First-principles data

Q: What does HSE06 hybrid DFT give for a sheet of CoCl2?
A: The EA is 4.41 eV.

Q: What does HSE03 give for a nanosheet of MoS2 (two layers, turned 180°, S over S)?
A: The EA is 4.03 eV.

Q: What does DFT-LDA give for a sheet of CdI2 (two layers, parallel, I over Cd)?
A: The EA is 4.11 eV.

Task: estimate the HSE06@PBE result for a sheet of Ga2TeSe (two layers, parallel, Te over Ga) (remark: doubtful).
Answer: EA 4.23 eV

Task: estimate the DFT-LDA result for a nanosheet of BSb.
Answer: EA 4.34 eV

Task: estimate the HSEsol result for a nanosheet of BiSbS3 (remark: doubtful).
Answer: EA 5.25 eV

Task: estimate the PBE+D3(BJ) result for a nanosheet of InGaSeTe (two layers, parallel, Se over a hollow) (remark: doubtful).
Answer: EA 4.58 eV

Q: What does DFT-LDA give for a nanosheet of SnSe2 (two layers, turned 180°, Se over Se)?
A: The EA is 5.58 eV.

Task: estimate the r2SCAN+D3(BJ) result for a nanosheet of SiSSe (two layers, parallel, Se over Se) (remark: doubtful).
Answer: EA 5.49 eV

Task: estimate the DFT-LDA result for a sheet of WTe2 (two layers, turned 180°, Te over Te).
Answer: EA 3.84 eV

Task: estimate the DFT-LDA result for a nanosheet of WS2 (two layers, turned 180°, S over a hollow).
Answer: EA 4.14 eV

Q: What does rev-vdW-DF2 give for a sheet of MoTe2 (two layers, turned 180°, Te over a hollow)?
A: The EA is 4.01 eV.

Task: estimate the PBE+D3(BJ) result for a nanosheet of Sb2SeTe2 (two layers, turned 180°, Te over Se) (remark: doubtful).
Answer: EA 4.98 eV

Task: estimate the PBEsol+D3 result for a nanosheet of BiSbSeTe2 (two layers, parallel, Te over Te) (remark: doubtful).
Answer: EA 4.24 eV

Task: estimate the PBE+D3(BJ) result for a nanosheet of PtS2.
Answer: EA 4.52 eV

Task: estimate the DFT-LDA result for a nanosheet of Bi2Se2Te.
Answer: EA 5.05 eV

Task: estimate the PBE+D3(BJ) result for a nanosheet of BiSbSe2Te (two layers, turned 180°, Se over Sb).
Answer: EA 4.68 eV

Q: What does GGA-PBE give for a sheet of PtSeTe (two layers, parallel, Te over Se) (remark: doubtful)?
A: The EA is 5.08 eV.

Task: estimate the HSE06 hybrid DFT result for a nanosheet of MoSeTe (two layers, parallel, Se over a hollow) (remark: doubtful).
Answer: EA 3.32 eV

Q: What does PBE+D3(BJ) give for a nanosheet of MgI2?
A: The EA is 2.71 eV.

Task: estimate the PBE+D3(BJ) result for a nanosheet of Bi2SSe2 (two layers, turned 180°, Se over Bi).
Answer: EA 5.04 eV

Task: estimate the HSE06 hybrid DFT result for a nanosheet of ScBiSe2Te (remark: doubtful).
Answer: EA 4.57 eV

Q: What does HSE06 hybrid DFT give for a nanosheet of Bi2SeTe2 (two layers, parallel, Te over Bi)?
A: The EA is 4.43 eV.

Q: What does HSE06 hybrid DFT give for a sheet of Bi2Se3 (two layers, parallel, Se over Bi)?
A: The EA is 4.89 eV.